PBEsol rigid separation gives TiC/HfO2 (2.5 nm)/SiO2 (0.7 nm) with 3 N in the oxygen plane and 4 Al in the contact plane an ideal work of adhesion of 6.13 J/m².
PBEsol gives Al/Si(110) an ideal work of adhesion of 2.35 J/m².
PBE predicts that a dielectric stack of 1.4 nm HfO2 over 0.7 nm SiO2 topped with WC and containing 1 capping-plane scandium and 3 oxygen-plane nitrogen atoms has an ideal work of adhesion of 6.96 J/m².
PBE gives TaC-gated stack of 2.5-nm-thick HfO2 on 0.5-nm-thick SiO2 whose oxygen plane hosts 3 C and whose second atomic plane hosts 2 N an ideal work of adhesion of 7.83 J/m².
PBE predicts that type-A CoSi2 on silicon with iridium first at the interface and a substrate doping of 3 × 10²⁰ cm⁻³ has an ideal work of adhesion of 2.33 J/m².
PBEsol predicts that NiSi2 on Si, type B, 1/3 Ge in plane 1, doped to 2.5 × 10²⁰ cm⁻³ has an ideal work of adhesion of 2.55 J/m² and a Fermi level depth in the slab's bands of 0.00 eV.
PBE predicts that TiN on 2.4 nm HfO2 and 0.5 nm SiO2, cap plane with 1 Al and 2 Zr, oxygen plane with 3 vacant, contact plane with 4 vacant, second plane with 3 O has an ideal work of adhesion of 6.47 J/m².
VASP (PBEsol) gives Cu Σ5(310) with Y an ideal work of adhesion of 3.32 J/m², an energy change on solute segregation of -2.13 eV per solute, a segregation energy of the most weakly bound segregant of -2.13 eV and a GB expansion of 1.35 Å.
PBEsol rigid separation gives MoC on 2.2 nm HfO2 and 0.5 nm SiO2, oxygen plane with 1 C and 2 N an ideal work of adhesion of 7.49 J/m².
PBEsol predicts that Zr3Si5/Si (Sc first, Al fraction 1/3 in plane 1, doping 3 × 10²⁰ cm⁻³) has an ideal work of adhesion of 2.76 J/m².
PBEsol predicts that Y3Si5/Si (La first, Ga fraction 2/3 in plane 1, doping 3 × 10²⁰ cm⁻³) has an ideal work of adhesion of 2.46 J/m² and a Fermi level depth in the slab's bands of 0.00 eV.
VASP (PBEsol) gives Cu Σ5(210) with B and Ca an ideal work of adhesion of 2.61 J/m², an energy change on solute segregation of -1.54 eV per solute and a GB expansion of 1.09 Å.